{"compound": "MnTa₂O₆ (manganese(II) tantalate)", "space_group": "C2/m, monoclinic", "method": "DFT-PBEsol", "magnetic moment per atom [Bohr magnetons per atom]": 0.56}
{"compound": "Ti3CrN4", "space_group": "Pm-3m", "method": "DFT-PBEsol", "magnetic moment per atom [Bohr magnetons per atom]": 0.29}
{"compound": "Zr₂Nb₂CoIrSi₄", "space_group": "C222, orthorhombic", "method": "BEEF-vdW", "magnetic moment per atom [Bohr magnetons per atom]": 0.13}
{"compound": "MnFeZn₄", "space_group": "P4/mmm, tetragonal", "system": "uniaxial strain ε = -0.8% along [100]", "method": "DFT-r2SCAN", "magnetic moment per atom [Bohr magnetons per atom]": 1.08}
{"compound": "Ni₂NbPO₇", "space_group": "Cm, monoclinic", "method": "DFT-HSE06", "remark": "not the ground state", "magnetic moment per atom [Bohr magnetons per atom]": 0.36}
{"compound": "VAu3", "space_group": "R-3m", "method": "optB86b-vdW", "magnetic moment per atom [Bohr magnetons per atom]": 0.85}
{"compound": "CsCoS₂", "space_group": "Immm, orthorhombic", "system": "uniaxial strain ε = -3.6% along [001]", "method": "DFT-HSE06", "magnetic moment per atom [Bohr magnetons per atom]": 1.00}
{"compound": "KReCl₆", "space_group": "R-3, rhombohedral", "method": "r²SCAN+SOC", "magnetic moment per atom [Bohr magnetons per atom]": 0.24}
{"compound": "BaIr", "space_group": "R-3m, rhombohedral", "method": "vdW-DF", "remark": "doubtful", "magnetic moment per atom [Bohr magnetons per atom]": 0.00}
{"compound": "Ba2IrNi", "space_group": "R3m", "method": "r²SCAN+D3(BJ)", "magnetic moment per atom [Bohr magnetons per atom]": 0.17}
{"compound": "Ti₃MnFe₂", "space_group": "P4/mmm, tetragonal", "system": "2 GPa", "method": "WC", "magnetic moment per atom [Bohr magnetons per atom]": 0.08}
{"compound": "HfMoS2Te2", "space_group": "P-3m1", "method": "optB88-vdW", "remark": "doubtful: it relaxed to a cell whose proportions differ from the given one's by over 8%", "magnetic moment per atom [Bohr magnetons per atom]": 0.00}